Calculated properties

Sc2Te3 (C2/c, no. 15), at p = 2 GPa; GGA-PBEsol; mean density of states in a window of roughly ±0.2 eV centred on E_F: 0.108 states/eV per atom
Ba2SrMgO (P4/mmm); SevenNet-0 (machine-learned potential); Debye temperature from elastic constants: 190.9 K
W2AgRh (Pmm2, no. 25); PET-OMat-S (machine-learned potential); bulk modulus: 237 GPa
MgZrPtAg (F-43m); r2SCAN meta-GGA; mean atomic volume: 18.0 A^3/atom